First-principles data

Crystal; Case; Functional; Remark; Stable charge state across the Si0.75Ge0.25 band gap [e]
B on Si's site near the interface of pseudomorphic Si0.75Ge0.25 on Si(001); 2.0 Å into the Si from interface 1, at a site bonded to 4 Si; HISS; "one site in one model; shallow levels aren't counted"; -1
H at an interstitial site near the interface between HfO2/SiO2 and strained Si0.75Ge0.25(001) (in-plane lattice parameter of Si); 0.3 Å into the amorphous SiO2 from interface 4, the lower (001) face of Si0.75Ge0.25 against SiO2, bonded to 1 O at charge +1, bonded to 1 Si at charge -1; r2SCAN; "one site in one model; shallow levels aren't counted; its depth differs with its charge"; -1